Computed values

Formula  Symmetry  System  Theory  Remark  Result
Sr2CuO2I2  I4/mmm, no. 139  2D sheet, layer number N = 1  PBE+D3  doubtful  electronic density of states near the Fermi level (within about 0.2 eV) 0.141 states/eV per atom
TiCrC2  R-3m, no. 166  -  DFT-LDA  -  electronic density of states near the Fermi level (within about 0.2 eV) 0.495 states/eV per atom; Fermi-surface average of v_F 2.823 10⁵ m/s
SnIn  C2/m, no. 12  (010) face, 6.7 Å thick  GGA-PBEsol  doubtful  electronic density of states near the Fermi level (within about 0.2 eV) 0.509 states/eV per atom
Ta2W2TiC5  I4/mmm, no. 139  (110) face, 4.4 Å thick  GGA-PBEsol  -  electronic density of states near the Fermi level (within about 0.2 eV) 0.435 states/eV per atom
W2MoSi6  C2/m, no. 12  (100) face, 3.9 Å thick  GGA-PBEsol  -  electronic density of states near the Fermi level (within about 0.2 eV) 1.209 states/eV per atom
C54 TiSi2  Fddd  (001) surface, 10.7 Å film  WC  -  electronic density of states near the Fermi level (within about 0.2 eV) 0.606 states/eV per atom
rock-salt SnSb  Fm-3m  (001) surface, 6.2 Å film  GGA-PBE  doubtful  electronic density of states near the Fermi level (within about 0.2 eV) 0.475 states/eV per atom
HfTe2  P-3m1  sheet, 2 layers  PBE+D3(BJ)  -  electronic density of states near the Fermi level (within about 0.2 eV) 0.273 states/eV per atom
Sn2Si3CGe4  Imm2  (010) surface, 6.0 Å film  GGA-PBEsol  -  electronic density of states near the Fermi level (within about 0.2 eV) 0.405 states/eV per atom
HfTaNb2N4  P3m1, no. 156  (11-20) face, 7.5 Å thick  r2SCAN meta-GGA  -  electronic density of states near the Fermi level (within about 0.2 eV) 0.535 states/eV per atom
AgIn  P-6m2, no. 187  (11-20) face, 9.7 Å thick  GGA-PBE  -  electronic density of states near the Fermi level (within about 0.2 eV) 0.377 states/eV per atom
VNi2  -  (010) film, about 7 Å thick, with Cr for the outermost V  AM05  -  electronic density of states near the Fermi level (within about 0.2 eV) 1.269 states/eV per atom; spin polarization ratio near the Fermi energy 0.85 %; maximum local spin moment 2.818 Bohr magnetons
CuAl2-type Ta2Ni  I4/mcm  (101) surface, 5.6 Å film  GGA-PBE  -  electronic density of states near the Fermi level (within about 0.2 eV) 1.038 states/eV per atom
NiCu5  C2/m, no. 12  (010) face, 7.5 Å thick  DFT-LDA  doubtful  electronic density of states near the Fermi level (within about 0.2 eV) 0.454 states/eV per atom
TiTaNb2C4  P4mm  (110) surface, 8.8 Å film  r2SCAN meta-GGA  -  electronic density of states near the Fermi level (within about 0.2 eV) 0.277 states/eV per atom
Hf5NbC6  C2/m, no. 12  (010) face, 9.8 Å thick  GGA-PBE  -  electronic density of states near the Fermi level (within about 0.2 eV) 0.334 states/eV per atom